Simulation summary

InGaZnO4 (amorphous), In atom (with a share of the trapped electrons; neighbours O at 2.21 and 2.41 Å; nearest metal Zn at 3.42 Å; 3.1 Å from the defect) at interstitial H (charge -1; as a hydroxyl; nearest metals Ga at 2.4 Å, In at 2.5 Å, In at 2.7 Å, In at 2.9 Å and In at 3.1 Å); r2SCAN (remark: a learned potential made the glass; metals trap two of the electrons, and in HSE06 such forms are almost never as stable as charge +1; includes a lasting rearrangement of the glass); gain of s electrons in the atom's sphere (relative to the same atom without the defect): 0.41